the reactant-side complex (gas-phase insertion, Pt(CH$_{3}$)$_{2}$(CO)$_{2}$ + SiHCl → Pt(SiHClCH$_{3}$)(CH$_{3}$)(CO)$_{2}$) (singlet state) was studied in PW6B95-D3(BJ)//ωB97X-D3(BJ) (remark: not checked against measurements), where its enthalpy at 298 K relative to the separated reactants equals -71.5 kJ/mol.